Calculated properties

## In3Ga2P2Sb3 [R3m]
MACE-MPA-0+D3(BJ) (machine-learned potential) results
E_form: -0.03 eV/atom

## AuSnSb [P3m1, No. 156]
LDA results
E_form: -0.13 eV/atom

## theta-Al₂Cu [I4/mcm, No. 140]
PBEsol results
E_form: -0.18 eV/atom
lab value: formation enthalpy -40.2 kJ/mol (θ)

## YTlSe₂ [P6₃/mmc, No. 194]
PET-OMAD-S (machine-learned potential) results
E_form: -1.37 eV/atom